Computed values

## (101) surface of α-cristobalite SiO2 with 4.9 Q³ silanols per nm², reaction Mg-O-H* + SiCl4 → Mg-O-SiCl3* + HCl (next cycle's ligand exchange; following O-H* + MgCp2 → O-Mg(C5H5)* + CpH and then O-Mg(C5H5)* + H2O → O-Mg(OH)* + CpH; the grafted Mg is bonded to two O and one OH of the surface), 1.63 nm² surface cell
r2SCAN+rVV10 results
remark: the starting surface has a lower form
zero-point correction to the activation barrier (from an intermediate): -0.12 eV
ZPE correction to the TS energy (relative to separated reactants): -0.06 eV
zero-point energy correction to the adsorption energy before reaction: 0.09 eV
reaction zero-point energy change ΔZPE (infinitely separated reactants to infinitely separated products): -0.06 eV